Simulation summary

monoclinic N<sub>8</sub>Si<sub>5</sub>Zr (Pm), in the GeSi<sub>5</sub>N<sub>8</sub> lattice
functional: DFT-PBE
conduction-band effective mass: 1.08 m_e

orthorhombic Mo<sub>3</sub>Se<sub>8</sub>W (Imm2), (010) biaxial strain, ε<sub>∥</sub> = +1.6%, ε<sub>⊥</sub> = 0
functional: GFN1-xTB (tight binding)
conduction-band effective mass: 0.86 m_e